DFT results

hexagonal ZrLu (P6̄m2), 3 + 3 superlattice
functional: MACE-MPA-0 (machine-learned potential)
volume: 25.9 Å³/atom